Computed values

GaCd$_{3}$Pt$_{2}$ (Pn$\bar{3}$m, No. 224)
functional: PET-OMAD-S (machine-learned potential)
remark: doubtful: the cell and its end members may not have kept one structure
energy of mixing ΔE$_{mix}$ (reference states: PtCd$_{2}$ and PtGa$_{2}$, both in space group Fm$\bar{3}$m): 44.84 meV/atom

NaCl-type BiSc
functional: vdW-DF-cx
ΔH$_{f}$: -0.73 eV per atom

MgCuO2 (P21/m), In substituting for Cu (site 2 of 2), 1 in 8
functional: rev-vdW-DF2
calculated maximum bandgap in the neighbourhood of the Fermi energy: 0.510 eV
calculated occupied-unoccupied gap: 0.000 eV

ordered Mg$_{0.5}$Zn$_{0.5}$O (Pmmn, No. 59)
functional: rigid-ion Morse (force field)
cell volume per atom: 9.3 Å³/atom

ZnGeBr6 (R3)
functional: PBE+D3(BJ)
unit-cell edge length a: 6.440 Å
unit cell dimension c: 18.46 Å
density: 4.638 g/cm^3
average nearest-neighbor distance: 2.525 Å
mean interlayer distance: 6.154 Å

perovskite ZrBaS$_{3}$ (Pnma, No. 62), neutral barium-site vacancy (V$_\text{Ba}$), supercell size: 40 atoms, reference: pure elements
functional: PBEsol
defect formation energy: 7.01 eV

TaAlBiKO$_{6}$ (P4mm, No. 99)
functional: PBE
unit-cell edge length a: 3.962 Å
unit cell dimension c: 7.827 Å
density: 7.460 g/cm^3
average nearest-neighbor distance: 2.082 Å
average distance from K to its 12 nearest neighbors: 2.839 Å

VWSe$_{2}$S$_{2}$, free-standing 2D crystal
functional: PBEsol
remark: doubtful
average DOS within approximately ±0.4 eV of the Fermi level: 0.516 states/eV per atom